DFT results

According to r²SCAN, In3BSb4 [Amm2, No. 38] has a density of states within about 0.2 eV of the Fermi level of 0.077 states/eV per atom.